Simulation summary

We ran r²SCAN+rVV10 on MoGa31Sn8Sb16Te7I [Cm] (remark: the magnetic order is undecided) and found that its largest atomic moment is 2.50 μB, its magnetisation is 0.00 T, its size of the spin polarisation at Fermi level is 0.00 % and its lead of parallel spins over the best other order is -3 meV per magnetic atom.

When YMn3SnB [P6/mmm] is calculated with r2SCAN meta-GGA, the largest atomic moment is 2.56 μB, the magnetisation is 0.87 T, the size of the spin polarisation at Fermi level is 32 % and the lead of parallel spins over the best other order is 29 meV per magnetic atom.

When MnCdZn14Ge16As24P8 [#1] is calculated with r2SCAN meta-GGA, the largest atomic moment is 4.03 μB, the magnetisation is 0.00 T and the lead of parallel spins over the best other order is -3 meV per magnetic atom.

We ran r2SCAN meta-GGA on TaVC2 [#166] and found that its largest atomic moment is 0.58 μB, its magnetisation is 0.00 T, its size of the spin polarisation at Fermi level is 0.00 % and its lead of parallel spins over the best other order is -12 meV per magnetic atom.